| formula | symmetry | system | method | result |
|---|---|---|---|---|
| Pb3CdTe4 | C2/m | - | PET-OMAD-S (machine-learned potential) | volume 31.7 Å³/atom |
| Al$_{4}$Ru$_{5}$Ta | #123 | - | HSE06 | volume 13.7 Å³/atom |
| VIrCo | P63/mmc | -1.5% biaxial strain in the (0001) plane | LDA | volume 11.6 Å³/atom |
| Br$_{3}$Ca$_{3}$P | #221 | -1% uniaxial strain along [001] | HSEsol | theoretical band gap 2.46 eV |
| AlKS$_{2}$ | #166 | - | SOGGA | static dielectric constant 10.6 |
| TiRh3 | Pm-3m | +3% uniaxial strain along [001], other dimensions held | PBEsol | lowest optical phonon at the zone centre (negative if imaginary) 155.3 cm⁻¹ |
| CaAgSI | R-3m | - | LDA | hole mass (harmonic mean over directions) 0.964 m_e |
| SiTe (silicon monotelluride) | #36 | - | r2SCAN+rVV10 | lattice constant a 3.839 Å; lattice constant b 14.72 Å; lattice constant c 4.065 Å; density 4.500 g/cm³; mean distance to the nearest neighbour 2.454 Å |